| Compound | System | Theory | Remark | Average out-of-plane polar displacement of cations relative to anions in the bulk [Å] |
|---|---|---|---|---|
| wurtzite Al0.86Sc0.14N(0001) capacitor with short-circuited Ta(111) electrodes | bcc tantalum constrained to the film's in-plane cell, ordered alloy 8 cationic layers thick with minority cations along zigzag chains, one domain, sharp interfaces | r²SCAN+rVV10 | not checked against measurements | 0.56 |